DFT results

crystal, space group, method, result, measured
RhTaO4, P-421m, "r²SCAN, of the electrons alone, at long wavelengths", birefringence 0.061; refractive index 2.755, -
LaCuTeS, P21/c, Boltzmann equation in r²SCAN, mean lattice thermal conductivity at 300 K by the Boltzmann equation in r2SCAN 1.76 W/(m K), -
PdGeS3, Pmma, HSE06+D3, calculated least direct gap 2.09 eV; density 4.48 g/cm³; energy above competing phases 9 meV/atom, PdGeS3 (monoclinic): density 4.298 g/cm³ (X-ray density)
Y3InSb4O16, P2, DFT-HSE06, volume 12.6 Å³/atom, -